First-principles data

At the rev-vdW-DF2 level, Hf1 Pd1 Se4 (space group P2/m) (+3% biaxial strain in the (100) plane) (remark: doubtful) shows an average DOS within approximately ±0.2 eV of the Fermi level of 0.267 states/eV per atom.

At the PW91 level, Hf1 Mo1 N2 (space group P-6m2) (remark: doubtful: it includes the strain energy of another functional's geometry) shows an E_form of -0.91 eV/atom.

According to PBEsol, a two-dimensional crystal of Cd3 Cl5 I1 (remark: doubtful) has a reciprocal of the direction-averaged inverse hole effective mass of 1.246 m0.

At the PBE level, SnHfSi2Se8 (space group Pmmm) shows a V/N of 25.0 Å³ per atom.

According to GW (G0W0 from PBE), HfZrTi2O8 (space group P-4m2) has a calculated direct band gap of 4.163 eV.

According to GW (G0W0 from PBE), Zn4SSe2Te (space group P3m1) (+2.4% biaxial strain in the (0001) plane, other dimensions held) has a calculated band gap of 1.13 eV.

According to PBEsol, La1 Na1 O6 Ti2 (space group P4/mmm) (+2.4% uniaxial strain along [010]) has a total energy per atom referenced to zero strain of 4.931 meV per atom and a σ_uniaxial (tensile > 0) of 5.770 GPa.

According to PBEsol, As4 Ba8 H2 O1 (space group I4/mmm) (-0.5% uniaxial strain along [001]) has a total energy per atom referenced to zero strain of 0.176 meV per atom and a σ_uniaxial (tensile > 0) of -0.383 GPa.

According to PBEsol, Ga1 In1 O4 Zn1 (space group R3m) (-1% biaxial strain in the (0001) plane) has an a-axis lattice constant of 3.282 Å, a lattice constant c of 26.00 Å, a theoretical density of 6.449 g/cm^3, an average nearest-neighbor distance of 1.978 Å, a distance from oxygen to the closest atom in its first coordination shell of 1.895 Å and a maximum first-shell bond length around oxygen of 2.184 Å. Measurements on Ga1 In1 O4 Zn1 (R-3m) find a density of 6.1 g/cm³ (single crystal, epitaxial film, X-ray reflectivity).

At the PBE level, Hf1 O1 S3 Sn1 (space group Cm) (+2.4% uniaxial strain along [010]) shows a calculated band gap of 0.38 eV.

According to AM05, In1 Ti1 (space group Pm-3m) (remark: doubtful) has an average DOS within approximately ±0.2 eV of the Fermi level of 1.507 states/eV per atom and a largest atomic spin magnetic moment of 0.000 μB.

According to PBE, gamma′-AlNi3 has a V/N of 11.3 Å³ per atom.

According to GFN1-xTB (tight binding), ordered InP0.5As0.5 (space group R3m) (+1.5% biaxial strain in the (0001) plane) has a total energy per atom referenced to zero strain of 3.723 meV per atom and a mean in-plane stress σ∥ (positive = tensile) of 1.448 GPa.

According to WC, Co1 Ir1 Ru1 Ta1 (space group Pmmm) has an average DOS within approximately ±0.2 eV of the Fermi level of 0.855 states/eV per atom and a Fermi-surface average of vF of 3.855 10⁵ m/s.

At the LDA level, As1 Cl2 Hf1 K1 (space group P-6m2) shows a calculated direct band gap of 0.953 eV.

At the PBEsol level, Al12 Mo1 Ta1 Ti2 (space group P4/mmm) shows an average DOS within approximately ±0.4 eV of the Fermi level of 0.345 states/eV per atom.